First-principles data

- gaseous GeCl2(SMe2)⁻, doublet, in loosely held pieces, anion of: dichloro(dimethyl sulfide)germanium: ωB97X-D3(BJ) Hirshfeld charge on the Ge atom -0.16 e, Hirshfeld charge on each Cl atom -0.35 e, Hirshfeld spin population on the Ge atom 0.84, Hirshfeld spin population on each Cl atom 0.07